Simulation summary

At the vdW-DF-C09 level, the (001) surface of PbAl2TiO6 (C2/c) (11.1 Å film) shows an electron affinity of 3.54 eV. According to HSE06, RhNbSb (1 1 0) (F-43m) (8.7 Å slab) (remark: doubtful: this k-mesh is coarse for a metal) has an electron affinity of 4.36 eV. At the r²SCAN+D3(BJ) level, a two-dimensional structure of W2S3Te (Cm) (3 monolayers) (remark: doubtful) shows an electron affinity of 5.85 eV. According to PBEsol, a slab model of the (100) surface of CdK2GeSe4 (≈8-Å-thick layer with the outermost Se substituted by S, indices in the ordered crystal's lattice basis) has an electron affinity of 3.89 eV. According to HSE06, Al2Ga3P2Sb3 (0 1 0) (Cm) (6.2 Å slab) has an electron affinity of 4.65 eV. According to HSE06, ZnMg2O3 (0 1 0) (Ama2) (4.0 Å slab) has an electron affinity of 2.89 eV. At the SCAN+rVV10 level, a two-dimensional structure of VSe2 (P-6m2) (3 monolayers) (remark: doubtful) shows an electron affinity of 5.35 eV. At the r2SCAN level, VYbO4 (1 0 0) (I41/amd) (3.5 Å slab) (remark: doubtful) shows an electron affinity of 6.81 eV. At the LDA level, the (100) surface of Cs2MgBr4 (I4/mmm) (13.4 Å film) shows an electron affinity of 2.36 eV. According to LDA, a two-dimensional structure of CaSb2F12 (P-1) (number of layers: 1) has an electron affinity of 6.28 eV. At the HSE06 level, SnGeSe4 (1 0 1) (P-42c) (5.0 Å slab) shows an electron affinity of 4.13 eV. According to HSE06, AgLaCaTe3 (0 1 0) (P21/m) (8.7 Å slab) has an electron affinity of 3.50 eV. At the BEEF-vdW level, ScNaGe2O6 (0 0 1) (C2/c) (10.7 Å slab) shows an electron affinity of 4.25 eV. At the PBEsol level, AlMg2NaSe4 (1 0 0) (I-42m) (9.4 Å slab) shows an electron affinity of 4.06 eV. At the HSEsol level, ZnCdO2 (0 1 0) (Cmc21) (19.0 Å slab) (remark: doubtful: this k-mesh is coarse for a metal) shows an electron affinity of 5.05 eV. At the LDA level, CaGeO3 (11-20) (R-3) (7.7 Å slab) shows an electron affinity of 3.32 eV.